Computed values

product complex of the gas-phase reaction Zr(N(CH3)2)4 + SiH(NH2)3 → ZrH(N(CH3)2)3 + Si(NH2)3(N(CH3)2), singlet; second reactant: a molecular model of a hydride on nitride; surface modeled: silicon nitride / ωB97X-D3(BJ) / distance between the Si and N atoms that become bonded in the reaction 1.82 Å / Si-N MBO (bond formed on reaction) 0.84